compound  system  method  remark  result
AlN(0001) with a mixed 3:1 NH2:NH3 termination, one group on every top Al atom  reaction N-H* + MoOCl4 → N-MoOCl3* + HCl, surface cell area 1.00 nm²  optB88-vdW//r2SCAN+rVV10  not checked against measurements; other bonds change too; the adsorbed by-product has given its proton to another atom; the polar slab has an unscreened field  ΔE_rxn (separated reactants → adsorbed products) -1.14 eV; ΔE_des (gaseous product) 0.47 eV
Cl atom elimination from WClBr2 upon gas-phase electron capture to leave the WBr2⁻ anion  -  ωB97M-V//ωB97X-D3(BJ)  not checked against measurements; a ground state's spin is unsure  0 K thermochemical threshold energy 2.43 eV
second transition state in the aqueous cleavage of the Si-N bond of SiCl(OH)2-NHSiH3 (a cluster model of nitride with leftover Cl) by OH⁻  3 further explicit waters, etchant at 1 mol/L, associative path; at this point: Si-N breaks and 2 H transfers  ωB97M-V/SMD//B3LYP-D4  -  Wiberg bond order (WBO) of the silicon–nitrogen bond to the leaving group 0.50; IAO-derived charge of the silicon center 1.70 e; IAO atomic charge on the departing N atom -1.02 e
polar Pca2₁ phase of Hf0.5Zr0.5O2 with 3.12 cat.% Mg and compensating vacancies on 1.56% of O sites  (111)-oriented film at -2% biaxial strain, single Zr16Hf15MgO63 special quasirandom structure  r2SCAN+rVV10  -  volume/cation 32.80 Å^3; average anion off-centring along the polar direction, relative to the fluorite sites 0.283 angstrom; in-plane film stress, averaged over the two in-plane directions (tensile > 0) -7.8 GPa
Cu at the coincidence interface of Al(111) with Ti-terminated TiN(111)  substituting on the most open Al site, one solute atom per 0.90 nm², matched at 13:12 surface cells, rotated by 16.1°, TiN strained by -1.7% and -1.7%  DFT (r2SCAN)  not checked against measurements; an idealized interface, with no sites tried inside the TiN  segregation energy ΔE_seg from a bulk Al substitutional site (negative if bound) 0.52 eV
the reaction RuH(PF3)4* → Ru(PF3)4* + H* on Ru/Si-terminated CsCl-type RuSi(110)  -  harmonic transition-state theory on r2SCAN+rVV10//rev-vdW-DF2  the same calculation in rev-vdW-DF2 missed its lab check on barriers; only an estimate, as no saddle converged  log10(k_f/s⁻¹) at 200 °C 8.8; log10(k_f/s⁻¹) at 300 °C 9.5; log10(k_f/s⁻¹) at 400 °C 10.1; log10 k_b (s⁻¹ per site, unit coverages) at 300 °C 3.3
the gas-phase dissociative ionization e⁻ + BCl2(PH3) → BCl2⁺ + PH3 + 2 e⁻  -  CCSD(T)//ωB97X-D3(BJ)  not checked against measurements  0 K thermochemical threshold energy 8.14 eV
wurtzite AlN alloyed with Be and Ge at 4.17% and 4.17% of the cation sites, respectively  zero stress, one Al44Be2Ge2N48 special quasirandom structure (SQS)  DFT-LDA  -  κ_⊥ (static, perpendicular to c, fixed strain) 8.26; low-frequency dielectric constant for E ∥ c, clamped cell 9.73
[Mn(HO2)3(H2O)3]− in water  distorted octahedral, sextet, ligand bound by 2 O and 1 OH, protonated at O ×2 and coordinated O; ligand, in any protonation state: peroxide  B3LYP-D4/C-PCM with no outer waters  -  distance from the most positive H to its bonded O atom 0.970 angstrom; zero-point vibrational energy (ZPVE) 321.8 kJ mol⁻¹; manganese coordination number (CN) 6
amorphous InGaO_x (In/Ga = 3/1)  O atom (bonded to 4 In; 2.95 Å from the defect) at an O vacancy (charge +2; the missing O was bonded to 2 In and 1 Ga; nearest metals In at 2.5 Å, In at 2.6 Å, Ga at 2.9 Å, Ga at 3.1 Å and In at 3.5 Å)  HSE06 on r2SCAN geometries  such values missed their lab check; a learned potential made the glass  ¹⁷O NMR quadrupolar coupling parameter C_Q 2.26 MHz
β-Ga2O3:S (C2/m) with [S] = 3.2×10²¹ cm⁻³ (5.56% of the O sites)  periodic array of neutral dopants, site beside 3 Ga (1 of them tetrahedral), at the undoped r2SCAN lattice, no spin-orbit coupling  TASK on r2SCAN geometries  not checked against measurements; the valence band edge is ill-defined  calculated mean energy of the lowest impurity band in the gap (above the valence band edge) 0.32 eV; calculated bottom of the lowest impurity band in the gap (above the valence band edge) 0.11 eV; calculated top of the lowest impurity band in the gap (above the valence band edge) 0.50 eV; filling of the lowest impurity band in the gap 100 %; share on S of the lowest impurity band in the gap 30 %; share on S's neighbors of the lowest impurity band in the gap 9 %
CH2C(CH2)NH on a NiSi(010) surface terminated by both Ni and Si atoms (indexed with b < a < c)  -  rev-vdW-DF2  -  Bader charge on the adsorbate (net) -1.27 e; work function shift on adsorption at 1 adsorbate per 1.16 nm² -0.44 eV; highest harmonic vibrational frequency of the adsorbate 3356 cm⁻¹